According to r²SCAN+rVV10, TaVO5 [P212121, orthorhombic] has a shear modulus of 42 GPa and a modulus of elasticity of 94 GPa.
According to r2SCAN, PdAsS [P213] has a shear modulus of 42 GPa and a modulus of elasticity of 111 GPa.